Computed values

compound, system, method, remark, result
adsorbate-free anatase TiO₂(001), "etch step CF4(g) → CF3 (on 1 O and 1 Ti) + F (on 1 Ti), with the surface's Ti-O parted (CF4 breaking its C-F bond), A = 1.28 nm² per surface cell", HSE06-D3(BJ)//r2SCAN+rVV10, "not checked against measurements; a higher saddle may lie on the way; the saddle covers only a later part of the step; the saddle covers only part of the step; the surface is metastable, as it has a lower form", reverse barrier 4.25 eV
OH-terminated amorphous InGaZnO₄ (6.9 OH/nm²), "reaction O-H* + Ta(NMe2)5 → O-Ta(NMe2)4* + HNMe2 (first ligand exchange), lateral cell area of 1.16 nm²", r2SCAN+rVV10, this method missed its lab check on barriers; a barrierless path may exist; crowded by its periodic images; one patch of a glass that a learned potential made; other bonds change too; the saddle may be that of another motion, reverse barrier (from the adsorbed products) 1.40 eV
bare MgO(100), "etch step CCl4(g) → CCl3 (on 2 Mg) + Cl (on 2 Mg), where the CCl3 is held only through its Cl, with no bond from its C to the surface (CCl4 breaking its C-Cl bond), 1.41 nm² cell", rev-vdW-DF2//r2SCAN+rVV10, not checked against measurements; a far lower form of the product probably exists; the saddle may be that of another motion, reverse barrier 0.06 eV
O vacancy near the interface of HfO₂/SiO₂ on Si(110), "0.4 Å into the amorphous SiO2 from interface 3, the second interface of SiO2 with HfO2, total charge 0, reaction: Si-Si + H2 → Si-H + H-Si", HSE06 hybrid DFT, one path at one site in one model; not checked against measurements, reverse barrier 2.54 eV
oxygen vacancy near the interface between nitrided SiO₂ and the polar faces of 4H-SiC, "0.4 Å into the amorphous SiO2 from interface 1, the Si face, (0001), of 4H-SiC against nitrided SiO2, total charge 0, reaction: Si-Si + NH3 → Si-NH2 + H-Si", HISS, "one path at one site in one model; an end point may not be fully relaxed; may include a change elsewhere in the stack; more than one step, with one saddle converged; not checked against measurements", reverse barrier 1.48 eV
(110)-oriented GaP with a clean surface, "etch step CF4(g) → CF3 (near the surface, with no covalent bond to it) + F (on 1 Ga) (CF4 breaking its C-F bond), A = 1.25 nm² per surface cell", HSE06-D3(BJ)//r2SCAN+rVV10, not checked against measurements; a spin crossing wasn't calculated; its electronic state is in doubt, reverse barrier 0.38 eV
a regular O atom near the interface of SiO2 on Si0.75Ge0.25(001) strained to Si, "0.5 Å into the amorphous SiO2 from interface 2, total charge +1, reaction: H in a bond of the channel → H on the interface's O", HSE06 hybrid DFT, "one path at one site in one model; an end point may not be fully relaxed; more than one step, with one saddle converged; not checked against measurements", reverse barrier 1.19 eV
geminal-silanol-terminated α-quartz SiO₂(0001) (9.7 OH nm⁻²), "etch step (*O)2SiF2 + CH3F(g) → (*O)SiF3 + *OCH3 (CH3F breaking the Si-O back bond), 1.44 nm² slab model", RPBE//r2SCAN+rVV10, r2SCAN+rVV10 missed its lab check on barriers, reverse barrier 1.12 eV
Si dangling bond backed by two O and one Si near the SiO₂/Si(001) interface (model 2), "0.9 Å into the amorphous SiO2 from interface 1, total charge 0, reaction: Si-F + H2O → Si-OH + HF", r2SCAN meta-GGA, one path at one site in one model; the products have a lower arrangement; not checked against measurements, reverse barrier 0.89 eV; reaction energy (final less initial state) 0.43 eV
β-phase Si₃N₄ (0001) surface functionalized with NH₂ at 6.0 groups/nm² and NH at 6.0 groups/nm², "etch step (*N)SiF3 + SF4(g) → *N(SF3) + SiF4(g) (SF4 breaking the last Si-N back bond; once the site has reacted with 2 HF; the site also has a dative bond), 1.50 nm² slab model", RPBE//r2SCAN+rVV10, r2SCAN+rVV10 missed its lab check on barriers; a higher saddle may lie on the way; other bonds change too; the reference surface relaxed to a lower form; the saddle covers only a later part of the step; the saddle covers only part of the step, reverse barrier (from the adsorbed products) 1.36 eV
"Si₀.₅Ge₀.₅(100)-(2×1), with one Cl on each dimer atom", "etch step (*Si)GeCl3 + Cl(g) → *Si• + GeCl4(g) (Cl• breaking the last Ge-Si back bond, from the Ge side; once the site has reacted with 2 Cl2), site with one Ge atom initially bonded to three Cl (2.17, 2.17, 2.17 Å) and one Si (2.52 Å), 1.22 nm² surface cell", r2SCAN+rVV10, this method missed its lab check on barriers; includes the strain of a crowded layer; its electronic state is in doubt; one random arrangement of the alloy; semilocal DFT tends to lower or remove radicals' barriers, reverse barrier (from the adsorbed products) 3.68 eV
clean GaN(10-10), "reaction Mg(C5H5)2(g) → MgC5H5* + C5H5* (dissociative adsorption; MgC5H5 goes to the N atom and C5H5 to the Ga atom) at two top atoms that face each other across a trough (bare Ga and bare N), 1.32 nm² cell", RPBE//r2SCAN+rVV10, r2SCAN+rVV10 missed its lab check on barriers; a higher saddle may lie on the way; a lower path may exist; crowded by its periodic images; the saddle covers only a later part of the step; the saddle covers only part of the step, reverse barrier 0.04 eV
"unpassivated Si(100) surface, p(2×2) reconstruction with buckled dimers", "etch step COF2(g) → COF (on 2 Si) + F (on 1 Si) (COF2 breaking its C-F bond), A = 1.18 nm² per surface cell", HSE06-D3(BJ)//r2SCAN+rVV10, not checked against measurements; the path starts from an adduct; the saddle covers only a later part of the step; the saddle covers only part of the step, reverse barrier 2.00 eV
clean w-ZnO(101̄0), "ligand transfer O* + BF3 → O-BF2* + F*, which hands F to a top Zn atom (originally bonded to 3 O), A = 1.34 nm² per surface cell", RPBE//r2SCAN+rVV10, not checked against measurements; a higher saddle may lie on the way; the saddle covers only part of the step, reverse barrier 0.18 eV
N dangling bond (backed by two Si) near the interface of Si₂N₂O on Si(001), "3.2 Å into the amorphous Si2N2O from interface 2, total charge 0, reaction: N• + H2 → N-H + H", r2SCAN+rVV10, "one path at one site in one model; only one step of a longer route, starting from an intermediate; not checked against measurements", reverse barrier 0.65 eV
Si dangling bond back-bonded to three Si atoms near the HfO₂/Si(001) interface, "0.7 Å into the Si from interface 2, the lower (001) face of Si against HfO2, total charge 0, reaction: Si-H + H2O → Si-OH + H2", HSE06 hybrid DFT, "one path at one site in one model; an end point may not be fully relaxed; more than one step, with one saddle converged; the path dips below its end; not checked against measurements", reverse barrier 1.48 eV
Ge dangling bond backed by two Si and one Ge near the interface of SiO₂ on relaxed Si₀.₂₅Ge₀.₇₅(001), "1.4 Å into the Si0.25Ge0.75 from interface 1, total charge 0, reaction: Ge• + NH3 → Ge-NH2 + H", r2SCAN+rVV10, "one path at one site in one model; the released atom ends up bonded, not free; an end point may not be fully relaxed; the products have a lower arrangement; not checked against measurements", reverse barrier 0.70 eV
a Ge dangling bond (backed by three O) near the interface of GeO2 on Ge(001), "3.7 Å into the amorphous GeO2 from interface 2, total charge 0, reaction: Ge-H + HCl → Ge-Cl + H2", HISS, one path at one site in one model; not checked against measurements, reverse barrier 2.31 eV
(110)-oriented RuO₂ with a clean surface, "etch step CF4(g) → CF3 (on 1 Ru) + F (on 1 Ru), where the CF3 is held only through its F, with no bond from its C to the surface (CF4 breaking its C-F bond), A = 1.18 nm² per surface cell", RPBE//r2SCAN+rVV10, not checked against measurements; a far lower form of the product probably exists; its electronic state is in doubt; r2SCAN+rVV10's magnetism here may be an artefact, reverse barrier 0.06 eV
(101̄0) face of AlN with no preadsorbed species, "etch step *AlBr + HBr(g) → *AlBr-Br + H (on 1 N), where Br is shared with Al (HBr splitting its H-Br bond; once the site has reacted with 1 HBr), 0.93 nm² slab model", r2SCAN+rVV10, not checked against measurements; a barrierless path may exist; the molecule first splits at other atoms; the product isn't quite the equation's, reverse barrier (from an intermediate) 2.53 eV
Ga dangling bond back-bonded to three N atoms near the interface of Si₃N₄ on the polar faces of Al₀.₂₅Ga₀.₇₅N, "0.6 Å into the Al0.25Ga0.75N from interface 1, the metal face, (0001), of Al0.25Ga0.75N against Si3N4, total charge 0, reaction: Ga-H → bare Ga + H on a nearby anion", HISS, one path at one site in one model; a route with other bond changes is lower; the products have a lower arrangement; not checked against measurements, reverse barrier 0.94 eV
bare IrO2(110), "etch step SF6(g) → 3 F (each on 1 Ir) + SF3 (on 1 O) (SF6 breaking its S-F bond), 1.20 nm² cell", rev-vdW-DF2//r2SCAN+rVV10, not checked against measurements; a structure isn't fully relaxed; its electronic state is in doubt, reverse barrier 3.75 eV
"Ge(110), with one F on each top Ge atom", "etch step (*Ge)GeF3 + *Ge-F → *Ge + *Ge + GeF4(g) (GeF4 leaving, with a neighbour's F; once the site has reacted with 2 F2), 1.36 nm² cell", RPBE//r2SCAN+rVV10, r2SCAN+rVV10 missed its lab check on barriers; may include the relief of strain in an etched pit; other bonds change too, reverse barrier (from the adsorbed products) 0.64 eV
normal Al-O bond in the near-interface region of Al₂O₃ on Ge(001), "0.9 Å into the amorphous Al2O3 from interface 1, the upper (001) face of Ge against Al2O3, total charge 0, reaction: Al-O + HF → Al-F + H-O", HISS, one path at one site in one model; a route with other bond changes is lower; the end is hardly a minimum; not checked against measurements, reverse barrier 0.03 eV
"aminated monoclinic HfO2(001), with 3.8 bridging NH2 and 3.8 bridging OH per nm²", "etch step *Hf + *OH + HF(g) + H2O(g) → *Hf-F + H2O(g) + H2O(g) (HF turning OH into H2O, with H2O as the proton's relay), 1.06 nm² cell", ωB97M-V//r2SCAN+rVV10, "not checked against measurements; a barrierless path may exist; other bonds change too; the path doesn't form the gaseous product; the surface is metastable, as it has a lower form", reverse barrier (from the adsorbed products) 1.06 eV
(110)-oriented InAs with a clean surface, "etch step *InBr2 + Br2(g) → *InBr2-Br + Br (on 1 As), where Br is shared with In (Br2 splitting its Br-Br bond; once the site has reacted with 2 Br2), A = 1.57 nm² per surface cell", r2SCAN+rVV10, not checked against measurements; a higher saddle may lie on the way; a lower path may exist; the saddle covers only a later part of the step; the saddle covers only part of the step; the saddle may be that of another motion, reverse barrier (from an intermediate) 1.77 eV
regular Hf-O bond near the interface of orthorhombic Hf₀.₅Zr₀.₅O₂(100) on amorphous SiO₂, "0.2 Å into the orthorhombic Hf0.5Zr0.5O2 from interface 1, total charge 0, reaction: among the atoms of Hf-O + HF, a step that breaks Zr-O, Hf-O, Hf-O, Hf-O, Si-O and F-H and forms Zr-O, Hf-O, Hf-O, Si-F and O-H", HISS, one path at one site in one model; a more direct path may be much lower; an end point may not be fully relaxed; the path dips below its end; not checked against measurements, reverse barrier 1.55 eV
hydrogen-terminated InN(0001) surface, "reaction H* + H* → H2(g) (recombinative desorption) at two neighbouring top atoms (In-H and In-H), H adatoms at 0.75 per surface atom, 1.30 nm² cell", r2SCAN+rVV10, this method missed its lab check on barriers; its electronic state is in doubt, reverse barrier (from the adsorbed products) 0.61 eV
"bare cubic TaN(100), distorted", "reaction MoO2Cl* → MoO2* + Cl* (further dissociation; following MoO2Cl2 → MoO2Cl* + Cl*; the grafted Mo is bonded to one N and one Ta of the surface), lateral cell area of 1.54 nm²", rev-vdW-DF2//r2SCAN+rVV10, not checked against measurements; a higher saddle may lie on the way; its electronic state is in doubt; other bonds change too; the forward barrier counts from a state in which a bond has already changed; the ideal slab's distortion is peculiar to this cell; the saddle covers only a later part of the step; the saddle covers only part of the step; the saddle may be that of another motion; the starting surface has a lower form, reverse barrier 0.22 eV